We ran DFT-HSE06 on Sn on Si's site next to interstitial Si in diamond cubic Si (Fd-3m) (charge +1, spin 1/2, about Cs symmetry, nucleus: Si with 4 Si at 2.35 to 2.36 Å, 4.5 Å from the atom with the most spin, mean of 2 alike) (remark: this charge is never the stable one) and found that its integrated spin magnetization in the atom's Voronoi volume is 0.026 electrons, its site-projected net spin of s character (PAW sphere) is 0.007 electrons and its integrated p spin density inside the atomic PAW sphere is 0.008 electrons.